Computed values

ωB97M-V//ωB97X-D3(BJ) run on the gas-phase dissociative electron attachment e⁻ + C2HF5 → C2F5⁻ + H, parent molecule: pentafluoroethane (remark: not checked against measurements) finished: minimum energy thermochemically required for the reaction at 0 K = 2.43 eV